Computed values

Calculations on RbK2PtO4 (I-4m2) with PBEsol yield a bulk modulus K of 38 GPa.
Calculations on Ti2Pt3Zn (C2/m) with PBEsol yield a bulk modulus K of 214 GPa.
With MACE-MPA-0 (machine-learned potential), we obtain for V3GaC (Cmcm) a bulk modulus K of 175 GPa.
With PET-OMat-S (machine-learned potential), we obtain for Hf3Zr3FeBi2 (P-62m) a bulk modulus K of 101 GPa.
Calculations on HfAgZn (P-62m) with PBEsol yield a bulk modulus K of 123 GPa.
With HSE06, we obtain for CoNiB2 (Pmc21) a bulk modulus K of 308 GPa.
With PBEsol, we obtain for Li3Hg2In3Se6S2 (P1) a bulk modulus K of 38 GPa.
Calculations on ordered Sc2Hf0.5Ti0.5NbGe2 (I-42m) with MACE-MPA-0 (machine-learned potential) yield a bulk modulus K of 104 GPa.